| Compound | Space group | System | Method | Remark | Result |
|---|---|---|---|---|---|
| tetragonal (P42/nmc) HfO2 with Mn on 6.25% of the cation sites and compensating vacancies on 3.12% of the O sites | - | stress-free, one quasi-random Hf30Mn2O62 cell | r2SCAN+rVV10 | not checked against measurements; the tetragonal cell is distorted, and is tetragonal only on average | bulk modulus (Voigt–Reuss–Hill average) 209 GPa; VRH shear modulus 77 GPa |
| Ge(100) (bare, buckled dimers, p(2×2)) vs. SiO2 (amorphous, 4.1 OH nm⁻²) | - | initial uptake of GeH4 with no inhibitor, gas-phase precursor at a pressure of 10 Pa | transition-state theory on r2SCAN+rVV10 (no better than guessing on published processes) | this method missed its lab check on sticking probabilities; first steps on ideal surfaces, not a film's selectivity; one patch of a glass that a learned potential made; the limits are for a further step that takes 1 s or no time; the reference surface relaxed to a lower form; the slab has a lower form; this approach missed its lab check on selectivity; uptake on bare Ge may be too low | lower bound for the base-10 logarithm of the ratio of uptake rates on clean, unterminated Ge versus SiO2 at 500 °C 6.7; lower bound for the base-10 logarithm of the ratio of uptake rates on clean, unterminated Ge versus SiO2 at 600 °C 4.6; log10 uptake rate ratio (bare Ge/SiO2, 500 °C, upper bound) 8.3; log10 uptake rate ratio (bare Ge/SiO2, 600 °C, upper bound) 7.5 |
| gaseous ZnClBr | - | - | PBE0-D3(BJ) | - | central-atom-to-ligand Zn-Cl distance 2.071 Å; central-atom-to-ligand Zn-Br distance 2.198 Å; IAO partial charge of the central Zn atom 1.30 e; net atomic charge of the central zinc atom by Bader partitioning 1.04 e |
| amorphous In-Ga-Zn oxide (In:Ga:Zn = 3:1:2) | - | O atom (bonded to 3 In; 3.34 Å from the defect) at an O vacancy (charge 0; the missing O was bonded to 2 In and 1 Ga; nearest metals In at 1.7 Å, In at 1.9 Å, Ga at 2.3 Å, In at 3.3 Å and In at 3.7 Å) | DFT-r2SCAN | such values missed their lab check; a learned potential made the glass; it may ionize in a larger cell | C_Q(¹⁷O) 3.96 MHz; EFG asymmetry parameter η 0.47 |
| L10 TiAl(101) / 7 atomic planes of Ta-terminated rock-salt TaN(111) / L10 TiAl(101) junction | - | bottom-to-top order, 8:13:8 commensurate interface supercell (surface cells per layer), max. strain 1.2%, layer-to-layer twist of close-packed rows 14°, then 14°, top and bottom electrodes aligned | r2SCAN + Landauer transport | this method missed its lab check on sharp joins of pure metals; an idealized interface; may not be converged; its magnetic state is unsure; a lower electronic state may exist | spin-up RA product 9.65 fΩ m²; spin-down areal resistance 9.52 fΩ m² |
| As in place of one Al atom 2.8 Å below the Al-terminated RuAl(100) surface | - | - | BEEF-vdW on rescaled rev-vdW-DF2 geometries | the same calculation in rev-vdW-DF2 missed its lab check on pure metals | ΔE for host + AsH3(g) → host with As in place of one Al + 3/2 H2(g) + Al(s) 0.29 eV; segregation energy ΔE_seg referenced to a like site 5.8 Å beneath the surface (negative values favour this site) 0.31 eV |
| amorphous SiO2 with 4.1×10¹⁴ OH/cm² | - | tris(dimethylamino)silane adsorbed, supercell area 1.45 nm², p_gas = 10 Pa | transition-state theory on ωB97M-V//r2SCAN+rVV10 | not checked against measurements; one patch of a glass that a learned potential made; the slab has a lower form | log10 of the equilibrium fractional coverage by the intact molecule at 250 °C, ignoring reactions -4.7 |
| Ir(111) (clean surface) | - | N atom (bonded to H and 2 C, and to Ir of the surface) of intact adsorbed HNMe2, adsorbate coverage of 0.98 per nm² | RPBE ΔSCF on r2SCAN+rVV10 geometries | its lab check passed, but had no case like this | BE(N 1s) relative to the Fermi edge with single-line experimental calibration 399.97 eV |
| cubic AsIn | #216 | extrinsic Frank partial, b = 1/3⟨111⟩, ξ = ⟨110⟩, SF plane (111), best core geometry from the search, dipole configuration under periodic boundary conditions, core spacing 22 Å | DFT-r2SCAN | not checked against measurements | (ΔV/V_bulk)_min of the atomic Voronoi cells at the As core -11.7 %; maximum Voronoi volumetric strain of an atom at the As core, relative to bulk 12.2 % |
| two-atom system of uncharged Ga and Te in free space | - | lab energies for Te on stationary Ga, classical scattering off the repulsive wall of the lowest electronic state found | scalar-relativistic r2SCAN | not checked against measurements | nuclear stopping power per unit atomic number density at 283 eV 588 eV Å²; nuclear stopping power per unit atomic number density at 849 eV 1130 eV Å²; nuclear stopping power per unit atomic number density at 2830 eV 2120 eV Å²; nuclear stopping power per unit atomic number density at 8490 eV 3330 eV Å² |
| W(CO)6 on Si0.5Ge0.5(100)-(2×1):Cl, one Cl on every dimer atom | - | coverage 0.82 × 10¹⁴ cm⁻², molecular state | rev-vdW-DF2//r2SCAN+rVV10 | not checked against measurements; one random arrangement of the alloy | adsorption energy E_ads (negative = exothermic) -0.32 eV |
| a-Al2O3 with OH coverage of 7.2 nm⁻² | - | Cl atom (in Cl2HSi; bonded to Si; one of 2 alike) of reacted SiHCl3 (split into Cl2H2OSi (with OH from the slab, with no bond to the surface) and Cl (on Al)), adsorbate coverage of 0.90 per nm² | r2SCAN+rVV10 | one small patch, and a learned potential made the glass; the surface is metastable, as it has a lower form; other products may be lower | Cl–Si bond length 2.03 Å; vertical position with respect to the top non-H surface atom prior to adsorption 0.7 Å |